Simulation summary

| formula | space group | theory | Hill shear modulus [GPa] | aggregate Young's modulus Y (VRH) [GPa] | polycrystalline Poisson's ratio ν (Hill average) | longitudinal wave speed cL in a polycrystal [km/s] | transverse acoustic velocity vT in polycrystalline form [km/s] | θD from elastic constants [K] |
|---|---|---|---|---|---|---|---|---|
| PtPd₇Zr | #44 | PET-OMat-S (machine-learned potential) | 58.75 | 158.0 | 0.345 | 4.540 | 2.208 | 294.4 |